Relaxed structures from a DFT study of these cases:
- an As dangling bond (backed by one Al, one Ga and one In) with added SH near the interface of Al2O3 on As-terminated In0.5Ga0.5As(001)
- an As dangling bond (backed by one Al, one Ga and one In) near the interface of Al2O3 on As-terminated In0.5Ga0.5As(001)

They can include metastable forms and reference structures, such as a clean host or a free molecule. Learned potentials proposed many of the starting structures, and made any amorphous part.

A periodic cell (Al58As56Ga24H4In24O81S), relaxed in r2SCAN:
248
Lattice="11.849 0 0 0 11.7451 0 -0.5169 -0.4714 31.2563" pbc="T T T"
As 1.005 0.82 0.243
As 7.911 2.056 0.239
As 3.796 4.163 0.265
As 8.121 7.766 0.268
As 10.647 4.843 0.404
As 0.707 6.466 0.529
As 3.471 9.449 0.658
As 9.623 9.708 0.659
In 11.747 2.757 1.587
In 5.748 8.729 1.63
Ga 2.679 11.533 1.65
Ga 8.494 -0.001 1.752
In 5.713 2.981 1.779
Ga 9.017 5.964 1.865
In 11.731 8.603 1.892
Ga 2.554 5.524 2.031
As 4.122 1.306 3.1
As 10.058 1.363 3.131
As 7.412 4.442 3.148
As 4.131 7.125 3.19
As 7.252 10.168 3.248
As 1.404 10.146 3.317
As 1.292 4.033 3.438
As 10.145 7.302 3.525
Ga 8.684 2.82 4.606
In 5.703 5.717 4.722
Ga 2.778 8.608 4.689
In 5.649 11.635 4.704
In 11.576 11.601 4.691
Ga 2.829 2.689 4.751
Ga 8.649 8.742 4.796
In 11.659 5.658 4.862
As 7.315 1.355 6.114
As 1.401 1.257 6.18
As 4.159 4.197 6.198
As 9.986 4.209 6.218
As 1.435 7.18 6.211
As 7.279 7.219 6.191
As 4.109 10.108 6.172
As 10.029 10.173 6.235
Ga 8.661 -0.094 7.633
In 11.664 2.761 7.636
Ga 2.785 5.691 7.634
Ga 8.643 5.738 7.646
In 5.751 2.76 7.681
In 5.71 8.684 7.682
In 11.649 8.652 7.658
Ga 2.748 11.549 7.659
As 4.13 1.281 9.122
As 10.048 1.32 9.102
As 1.398 4.257 9.095
As 7.306 4.28 9.138
As 4.12 7.161 9.101
As 10.024 7.191 9.115
As 1.396 10.108 9.143
As 7.322 10.175 9.113
Ga 2.768 2.788 10.549
Ga 8.71 2.81 10.547
In 5.743 -0.144 10.634
In 11.641 -0.144 10.58
In 5.684 5.725 10.616
In 11.612 5.692 10.568
Ga 2.758 8.6 10.573
Ga 8.678 8.7 10.581
As 1.375 1.373 12.012
As 7.357 1.398 12.041
As 1.351 7.153 12.028
As 7.292 7.22 12.031
As 4.168 10.035 12.014
As 4.107 4.223 12.081
As 10.065 4.197 12.069
As 10.063 10.152 12.066
Ga 2.781 -0.169 13.318
Ga 8.649 5.706 13.418
Ga 8.752 -0.026 13.497
Ga 2.66 5.657 13.503
In -0.198 8.645 13.526
In -0.174 2.782 13.62
In 5.788 2.834 13.575
In 5.741 8.634 13.622
As 4.13 1.237 14.795
As 1.415 10.242 14.832
As 3.993 7.104 14.949
As 9.959 7.134 14.885
As 7.406 10.269 14.904
As 7.312 4.417 15.066
As 10.119 1.332 15.158
As 1.38 4.239 15.157
Ga 8.775 8.777 16.325
Ga 2.84 8.854 16.286
In 5.616 -0.206 16.379
Ga 2.778 2.512 16.415
Ga 8.693 2.926 16.47
In 11.52 5.782 16.489
In -0.099 -0.239 16.631
In 5.511 5.714 16.588
As 0.747 7.968 17.513
As 6.575 7.971 17.508
H 8.416 0.323 17.732
As 2.12 0.572 17.784
As 7.312 1.363 17.765
As 4.562 3.503 17.754
As 10.633 9.457 17.939
As 4.661 9.598 17.872
As 9.979 4.511 18.24
H 1.067 7.674 18.965
Al 3.01 3.968 19.427
O 9.617 -0.224 19.729
O 1.409 4.684 19.731
Al -0.164 3.767 19.847
O 6.883 5.906 19.813
O 0.003 1.982 19.946
Al 6.925 7.859 19.897
Al 8.637 5.722 19.964
Al 1.581 1.082 20.069
Al 7.472 1.762 20.187
O 6.952 9.634 20.166
O 4.535 0.381 20.296
O 8.777 7.498 20.39
Al 10.412 1.07 20.485
O 9.142 2.352 20.51
O 3.825 5.182 20.543
Al 8.343 10.686 20.502
O 2.747 2.517 20.63
Al 5.637 10.843 20.599
Al 4.505 1.994 20.742
O 6.109 2.819 20.695
O 7.139 0.183 20.943
Al 5.48 5.764 20.864
Al 2.134 5.861 21.019
O 5.46 7.533 21.068
O 1.151 -0.088 21.272
O 2.639 7.539 21.378
O 11.151 3.883 21.575
O 8.749 4.977 21.595
O 0.388 6.414 21.571
Al 9.86 8.262 21.64
O -0.294 8.924 21.815
O 9.14 9.887 21.865
Al 9.344 3.342 22.004
Al 4.148 8.341 21.983
O 4.747 10.055 21.988
O 10.512 0.759 22.265
Al 6.186 3.35 22.449
O 6.247 5.151 22.394
Al 1.087 7.88 22.353
Al 0.668 10.428 22.351
O 4.418 2.684 22.478
O 1.988 4.787 22.482
O 7.805 2.573 22.632
Al 0.186 5.015 22.606
Al 2.72 3.226 22.743
Al 7.936 5.922 22.91
O 9.32 7.176 22.973
O 1.957 9.421 22.996
Al 9.756 10.87 23.198
Al 11.42 1.864 23.327
O 1.248 2.441 23.3
Al 4.812 10.998 23.548
O 5.905 0.768 23.72
O 10.107 3.018 23.665
O 4.114 7.731 23.687
O 11.431 10.747 23.804
O 8.493 0.043 23.993
Al 7.487 1.497 23.999
O 3.549 0.527 24.089
O 1.221 7.336 24.054
O 7.116 7.099 24.186
O 6.124 3.164 24.297
O 11.444 5.188 24.294
O 6.16 10.037 24.339
Al 4.647 1.955 24.417
O 8.318 4.876 24.38
Al 2.595 8.586 24.524
O 9.086 9.457 24.511
O 3.238 3.315 24.599
Al 8.839 7.735 24.605
Al 5.42 7.201 24.743
O 3.787 9.981 24.816
Al 9.964 4.31 24.892
Al 7.742 10.464 24.939
O -0.034 1.415 25.006
Al 6.689 4.625 25.104
Al 1.529 2.403 25.203
O 5.139 5.5 25.242
Al 0.808 6.114 25.278
Al -0.12 -0.276 25.387
Al 3.037 -0.29 25.645
O 7.916 1.672 25.795
Al 3.616 4.64 25.782
O 2.463 5.902 25.86
O 9.596 6.977 25.944
O 1.368 10.758 25.932
Al 5.348 9.866 25.953
O 2.479 1.31 26.25
O 4.958 1.966 26.242
O 0.981 3.682 26.243
O 5.385 8.113 26.27
O 2.242 8.458 26.279
O 9.872 3.468 26.442
O 10.332 0.037 26.477
Al 9.547 1.672 26.59
O 7.138 10.27 26.574
O 6.826 4.082 26.748
Al 6.569 2.315 26.76
O 0.321 6.71 26.884
O 4.43 11.103 26.854
Al 10.61 7.542 27.24
O 11.165 9.244 27.262
Al 1.159 9.563 27.334
O 3.523 3.865 27.42
Al 2.17 7 27.398
Al 3.512 2.041 27.512
Al 1.137 3.657 27.977
O 3.861 6.523 28.026
Al 5.233 7.617 27.989
Al 10.639 10.818 27.983
Al 7.704 10.01 28.242
Al 9.721 3.71 28.297
Al 6.765 4.817 28.347
O 9.4 1.933 28.363
O 6.913 2.004 28.425
O 6.583 6.554 28.434
O 8.404 8.446 28.358
O 0.475 11.121 28.385
O 1.864 2.111 28.577
O 1.808 8.43 28.634
Al 4.761 11.203 28.62
O -0.466 4.111 28.685
O 1.736 5.287 28.718
O 9.063 11.104 28.716
O 8.477 4.904 28.759
O 10.372 6.751 28.837
O 4.714 9.13 28.766
O 4.46 1.311 28.863
Al 3.66 4.963 28.911
O 6.554 11.153 28.997
Al 8.454 6.848 29.102
Al 8.017 0.799 29.207
O 5.416 4.047 29.194
O 2.985 11.02 29.157
Al 1.578 0.459 29.331
Al -0.049 5.729 29.366
Al 3.078 9.265 29.578
Al 5.66 2.311 29.695
H 9.511 9.462 30.482
H 5.446 5.538 30.989
S 4.139 5.845 31.071

A periodic cell (Al58As56Ga24H4In24O81S, charge -1, net moment 1 μB), relaxed in r2SCAN:
248
Lattice="11.849 0 0 0 11.7451 0 -0.5169 -0.4714 31.2563" pbc="T T T"
H 3.663 7.043 0.1
As 3.758 4.104 0.234
As 1.052 0.793 0.254
As 7.921 2.039 0.252
As 8.154 7.708 0.254
As 10.63 4.761 0.388
As 0.704 6.393 0.539
As 3.548 9.427 0.634
As 9.657 9.655 0.659
In 11.746 2.707 1.605
In 5.835 8.661 1.6
In 5.727 2.964 1.707
Ga 2.706 11.49 1.678
Ga 8.536 11.706 1.713
Ga 9.019 5.902 1.85
In 11.752 8.552 1.865
Ga 2.571 5.46 2.029
As 4.168 1.277 3.091
As 10.073 1.314 3.15
As 7.419 4.388 3.139
As 4.16 7.089 3.167
As 7.296 10.123 3.242
As 1.424 10.089 3.312
As 1.304 3.986 3.447
As 10.16 7.254 3.508
Ga 8.706 2.787 4.606
Ga 2.858 2.644 4.745
In 5.731 5.683 4.706
Ga 2.819 8.572 4.679
In 5.687 11.588 4.687
In 11.61 11.566 4.687
Ga 8.67 8.697 4.789
In 11.671 5.624 4.859
As 7.337 1.315 6.117
As 1.434 1.216 6.187
As 4.182 4.168 6.191
As 10.004 4.178 6.228
As 1.462 7.146 6.202
As 7.302 7.178 6.196
As 4.136 10.081 6.172
As 10.056 10.133 6.23
In 11.693 2.731 7.625
Ga 2.808 5.661 7.63
Ga 8.689 11.617 7.629
In 5.775 2.729 7.674
Ga 8.668 5.707 7.653
In 11.677 8.619 7.652
In 5.738 8.655 7.673
Ga 2.783 11.519 7.665
As 4.155 1.26 9.133
As 10.074 1.293 9.103
As 1.422 4.227 9.097
As 7.326 4.248 9.146
As 4.142 7.138 9.101
As 10.047 7.167 9.121
As 1.421 10.077 9.146
As 7.348 10.145 9.116
Ga 8.732 2.781 10.549
Ga 2.794 2.769 10.554
In 5.704 5.699 10.615
In 11.636 5.666 10.564
Ga 2.78 8.573 10.576
Ga 8.707 8.679 10.583
In 5.771 11.578 10.631
In 11.666 11.575 10.578
As 1.396 1.352 12.016
As 1.372 7.127 12.035
As 7.311 7.2 12.033
As 4.189 10.017 12.019
As 7.379 1.373 12.051
As 4.125 4.208 12.094
As 10.085 4.176 12.074
As 10.085 10.135 12.076
Ga 2.802 -0.186 13.323
Ga 8.667 5.688 13.419
Ga 8.78 -0.041 13.503
Ga 2.68 5.641 13.513
In -0.174 8.628 13.525
In -0.154 2.761 13.624
In 5.81 2.818 13.576
In 5.761 8.614 13.622
As 4.149 1.224 14.803
As 1.433 10.227 14.839
As 9.976 7.121 14.886
As 7.427 10.254 14.907
As 4.009 7.093 14.962
As 7.328 4.403 15.072
As 10.137 1.32 15.171
As 1.396 4.222 15.169
Ga 2.859 8.845 16.295
Ga 8.795 8.764 16.326
In 5.64 -0.217 16.379
Ga 2.793 2.495 16.425
Ga 8.716 2.923 16.475
In 11.536 5.774 16.492
In -0.081 -0.251 16.636
In 5.533 5.704 16.592
As 0.761 7.961 17.523
As 6.59 7.967 17.514
H 8.431 0.322 17.743
As 2.134 0.56 17.799
As 7.327 1.363 17.769
As 4.573 3.496 17.77
As 10.647 9.447 17.946
As 4.678 9.596 17.882
As 9.986 4.526 18.254
H 1.077 7.659 18.975
Al 3.016 3.984 19.428
O 9.634 -0.21 19.733
O 1.416 4.701 19.731
O 6.895 5.921 19.821
O 0.012 2.001 19.948
Al -0.158 3.786 19.852
Al 6.936 7.875 19.901
Al 8.649 5.738 19.972
Al 1.588 1.098 20.074
Al 7.485 1.776 20.189
O 6.966 9.65 20.167
O 4.552 0.403 20.298
O 8.784 7.515 20.397
Al 10.424 1.086 20.491
O 9.152 2.366 20.518
O 3.833 5.203 20.538
Al 8.357 10.702 20.503
O 2.752 2.535 20.631
Al 5.65 10.862 20.598
Al 4.519 2.022 20.727
O 6.128 2.838 20.695
O 7.153 0.198 20.946
Al 5.489 5.782 20.867
Al 2.142 5.882 21.015
O 5.468 7.551 21.068
O 1.153 -0.067 21.28
O 2.647 7.561 21.37
O 11.16 3.9 21.58
O 8.759 4.994 21.604
O 0.396 6.432 21.567
Al 9.866 8.281 21.646
O -0.288 8.943 21.813
O 9.148 9.906 21.87
Al 9.352 3.358 22.013
Al 4.154 8.363 21.98
O 4.756 10.076 21.986
O 10.521 0.776 22.27
Al 1.095 7.901 22.345
Al 6.196 3.368 22.449
O 6.254 5.169 22.394
Al 0.668 10.448 22.358
O 4.429 2.71 22.467
O 1.999 4.81 22.478
O 7.814 2.591 22.64
Al 0.196 5.035 22.607
Al 2.731 3.247 22.736
Al 7.943 5.94 22.918
O 9.327 7.196 22.978
O 1.963 9.443 22.991
Al 9.756 10.889 23.209
Al 11.43 1.884 23.327
O 1.254 2.47 23.291
Al 4.817 11.022 23.548
O 5.908 0.791 23.719
O 10.116 3.035 23.671
O 4.118 7.75 23.681
O 11.431 10.757 23.811
O 8.498 0.07 24.002
Al 7.486 1.523 24.014
O 1.227 7.358 24.043
O 3.554 0.551 24.084
O 7.12 7.122 24.179
O 6.131 3.183 24.295
O 11.444 5.212 24.289
O 6.165 10.065 24.34
Al 4.653 1.977 24.423
O 8.322 4.894 24.387
Al 2.6 8.607 24.522
O 9.085 9.482 24.509
O 3.246 3.336 24.59
Al 8.84 7.759 24.608
Al 5.423 7.216 24.737
O 3.791 10.003 24.811
Al 9.971 4.325 24.903
Al 7.744 10.49 24.946
O -0.011 1.424 24.994
Al 6.695 4.638 25.114
Al 1.538 2.423 25.197
O 5.143 5.516 25.236
Al 0.808 6.142 25.27
Al -0.116 -0.257 25.394
Al 3.043 -0.266 25.643
O 7.903 1.687 25.814
Al 3.615 4.663 25.777
O 2.464 5.926 25.846
O 9.594 7.005 25.947
O 1.376 10.78 25.929
Al 5.351 9.885 25.955
O 2.489 1.335 26.244
O 4.961 1.998 26.244
O 0.979 3.705 26.225
O 5.384 8.132 26.256
O 2.244 8.48 26.273
O 9.872 3.481 26.45
O 10.336 0.067 26.48
Al 9.534 1.692 26.61
O 7.143 10.276 26.577
Al 6.565 2.338 26.793
O 6.829 4.102 26.756
O 4.44 11.134 26.844
O 0.319 6.748 26.863
Al 10.608 7.57 27.246
O 11.167 9.274 27.259
Al 1.162 9.587 27.332
O 3.501 3.889 27.411
Al 2.163 7.019 27.396
Al 3.511 2.067 27.517
Al 1.145 3.684 27.961
O 3.859 6.553 28.012
Al 5.238 7.636 27.978
Al 10.643 10.845 27.992
Al 7.716 10.026 28.247
Al 9.723 3.725 28.324
O 9.393 1.951 28.376
Al 6.767 4.851 28.356
O 6.6 6.59 28.398
O 8.436 8.467 28.354
O 0.483 11.148 28.378
O 6.903 2.043 28.458
O 1.859 2.13 28.567
O 1.813 8.457 28.629
Al 4.771 11.24 28.613
O -0.456 4.125 28.676
O 1.727 5.331 28.686
O 4.726 9.157 28.739
O 9.065 11.129 28.719
O 8.483 4.932 28.75
O 10.388 6.766 28.837
O 4.466 1.341 28.861
Al 3.661 4.997 28.903
O 6.56 11.174 28.987
Al 8.464 6.865 29.098
O 2.996 11.042 29.147
Al 7.999 0.817 29.229
O 5.396 4.096 29.171
Al 1.588 0.479 29.334
Al -0.042 5.738 29.376
Al 3.097 9.287 29.561
Al 5.636 2.372 29.734
H 9.566 9.41 30.487
S 4.207 5.76 31.032

A periodic cell (Al58As56Ga24H4In24O81S), relaxed in r2SCAN:
248
Lattice="11.849 0 0 0 11.7451 0 -0.5169 -0.4714 31.2563" pbc="T T T"
As 7.928 2.049 0.245
As 1.08 0.781 0.253
As 3.783 4.175 0.275
As 8.145 7.734 0.276
As 4.552 10.528 0.333
As 10.69 4.834 0.411
As 0.73 6.469 0.512
As 9.627 9.693 0.64
In 11.812 2.741 1.572
In 5.841 8.716 1.638
Ga 8.506 -0.006 1.741
Ga 2.823 11.599 1.652
In 5.75 3.008 1.754
Ga 9.059 5.966 1.869
In 11.726 8.603 1.875
Ga 2.556 5.505 2.043
As 10.101 1.363 3.101
As 7.46 4.449 3.13
As 4.135 7.181 3.115
As 4.179 1.382 3.153
As 1.523 10.123 3.201
As 7.318 10.163 3.283
As 1.311 4.031 3.461
As 10.184 7.311 3.535
Ga 8.739 2.831 4.593
In 11.689 11.608 4.6
In 5.763 5.783 4.656
Ga 2.828 8.64 4.679
In 5.71 11.658 4.7
Ga 2.892 2.743 4.784
Ga 8.723 8.785 4.817
In 11.7 5.68 4.873
As 7.373 1.378 6.109
As 1.454 1.269 6.159
As 10.026 4.222 6.214
As 4.227 4.28 6.177
As 1.491 7.207 6.2
As 7.329 7.25 6.176
As 4.159 10.132 6.161
As 10.14 10.216 6.207
Ga 8.738 -0.069 7.61
In 11.71 2.767 7.62
Ga 2.839 5.73 7.635
Ga 8.679 5.755 7.636
In 5.802 2.802 7.654
In 5.757 8.706 7.674
In 11.71 8.679 7.656
Ga 2.794 11.569 7.651
As 4.179 1.315 9.095
As 10.097 1.341 9.103
As 1.445 4.275 9.072
As 7.348 4.302 9.136
As 4.169 7.193 9.105
As 10.069 7.212 9.095
As 1.448 10.132 9.145
As 7.384 10.2 9.086
Ga 2.809 2.807 10.536
Ga 8.751 2.829 10.544
In -0.165 -0.128 10.581
In 5.792 -0.12 10.605
In 5.723 5.743 10.617
In 11.653 5.707 10.55
Ga 2.804 8.625 10.578
Ga 8.722 8.718 10.567
As 1.417 1.395 12.005
As 7.394 1.414 12.034
As 1.387 7.169 12.017
As 7.335 7.241 12.023
As 4.218 10.065 12.004
As 4.142 4.239 12.074
As 10.104 4.219 12.062
As 10.1 10.167 12.061
Ga 2.82 -0.15 13.312
Ga 8.684 5.722 13.416
Ga 8.784 -0.014 13.495
Ga 2.69 5.671 13.496
In -0.166 8.654 13.521
In -0.143 2.796 13.616
In 5.818 2.845 13.571
In 5.78 8.652 13.614
As 4.159 1.252 14.797
As 1.449 10.257 14.819
As 4.027 7.12 14.935
As 9.99 7.148 14.887
As 7.438 10.282 14.906
As 7.338 4.43 15.061
As 10.146 1.347 15.154
As 1.406 4.255 15.154
Ga 8.805 8.79 16.33
Ga 2.869 8.863 16.274
In 5.641 -0.197 16.378
Ga 2.8 2.527 16.414
Ga 8.713 2.938 16.472
In 11.542 5.79 16.497
In -0.072 -0.231 16.621
In 5.534 5.726 16.583
As 0.778 7.978 17.506
As 6.601 7.979 17.511
H 8.432 0.337 17.741
As 2.138 0.587 17.785
As 7.327 1.376 17.766
As 4.571 3.523 17.759
As 10.665 9.468 17.941
As 4.683 9.604 17.866
As 9.985 4.516 18.241
H 1.112 7.694 18.957
Al 3.006 3.964 19.433
O 9.609 -0.241 19.733
O 1.401 4.674 19.739
O 6.874 5.905 19.821
Al -0.169 3.752 19.85
Al 6.916 7.853 19.908
O -0.003 1.965 19.951
Al 8.629 5.717 19.97
Al 1.578 1.069 20.074
Al 7.463 1.755 20.193
O 6.941 9.624 20.186
O 4.525 0.368 20.303
O 8.773 7.49 20.398
Al 10.405 1.054 20.49
O 9.136 2.337 20.512
Al 8.335 10.675 20.515
O 2.741 2.51 20.639
O 3.813 5.175 20.556
Al 5.628 10.834 20.617
O 6.096 2.808 20.701
Al 4.497 1.979 20.756
O 7.13 0.176 20.947
Al 5.469 5.758 20.872
Al 2.12 5.853 21.03
O 5.444 7.526 21.075
O 1.156 -0.107 21.276
O 2.623 7.531 21.394
O 11.138 3.874 21.574
O 8.738 4.963 21.598
O 0.375 6.407 21.586
Al 9.858 8.25 21.65
O -0.298 8.915 21.836
O 9.137 9.874 21.872
Al 9.334 3.327 22.005
Al 4.13 8.332 21.997
O 4.729 10.046 22.001
O 10.508 0.74 22.268
O 6.236 5.14 22.397
Al 1.077 7.866 22.386
Al 0.669 10.418 22.366
O 4.408 2.669 22.487
Al 6.175 3.34 22.455
O 1.969 4.771 22.488
O 7.793 2.559 22.634
Al 0.168 5.003 22.609
Al 2.706 3.21 22.739
Al 7.929 5.909 22.915
O 9.323 7.157 22.978
O 1.945 9.405 23.03
Al 9.753 10.853 23.211
Al 11.409 1.84 23.34
O 1.237 2.418 23.303
Al 4.794 10.981 23.568
O 5.887 0.754 23.723
O 10.096 2.997 23.663
O 4.098 7.717 23.697
O 11.432 10.747 23.817
O 8.481 0.031 23.991
Al 7.469 1.48 24.001
O 3.535 0.509 24.106
O 1.21 7.316 24.088
O 7.115 7.093 24.17
O 6.116 3.147 24.303
O 11.425 5.171 24.295
O 6.148 10.024 24.344
Al 4.631 1.94 24.425
O 8.306 4.861 24.388
O 9.083 9.447 24.507
O 3.225 3.306 24.598
Al 8.835 7.725 24.604
Al 2.579 8.569 24.567
Al 5.419 7.183 24.726
O 3.774 9.96 24.847
Al 9.951 4.287 24.89
Al 7.732 10.449 24.938
O -0.046 1.41 25.027
Al 6.683 4.601 25.119
Al 1.522 2.399 25.201
O 5.139 5.483 25.239
Al 0.807 6.06 25.296
Al -0.122 -0.286 25.406
Al 3.038 -0.3 25.676
O 7.887 1.65 25.802
Al 3.613 4.631 25.781
O 2.473 5.905 25.866
O 9.582 6.973 25.952
Al 5.347 9.849 25.97
O 1.362 10.761 25.972
O 0.974 3.709 26.214
O 5.395 8.086 26.248
O 2.466 1.311 26.253
O 4.936 1.972 26.252
O 2.226 8.464 26.337
O 9.855 3.442 26.436
O 10.292 0.005 26.455
Al 9.522 1.645 26.584
O 7.141 10.237 26.572
Al 6.548 2.299 26.773
O 6.809 4.064 26.767
O 4.474 11.132 26.843
O 0.315 6.672 26.899
Al 10.616 7.523 27.236
O 11.169 9.219 27.28
O 3.509 3.852 27.42
Al 2.154 6.988 27.415
Al 1.171 9.597 27.409
Al 3.496 2.028 27.52
Al 1.116 3.659 27.955
O 3.851 6.509 28.019
Al 5.236 7.583 27.954
Al 10.579 10.783 27.962
Al 7.673 9.994 28.248
Al 9.698 3.686 28.288
O 9.36 1.913 28.354
O 6.868 2.01 28.448
Al 6.746 4.785 28.378
O 6.58 6.525 28.424
O 8.371 8.435 28.384
O 0.376 11.14 28.399
O 1.824 2.115 28.559
Al 4.736 11.186 28.641
O 11.361 4.097 28.665
O 1.718 5.274 28.708
O 1.791 8.39 28.714
O 4.703 9.111 28.67
O 9.029 11.089 28.719
O 8.462 4.873 28.778
O 10.349 6.735 28.831
O 4.407 1.289 28.902
Al 3.643 4.954 28.897
O 2.848 10.967 28.899
O 6.541 11.164 28.978
Al 8.434 6.827 29.092
Al 7.972 0.778 29.201
O 5.379 4.045 29.234
Al 1.527 0.458 29.278
Al -0.071 5.714 29.347
Al 3.099 9.281 29.539
Al 5.618 2.297 29.724
H 9.529 9.423 30.466
S 4.148 5.84 31.007
H 2.999 6.519 31.236
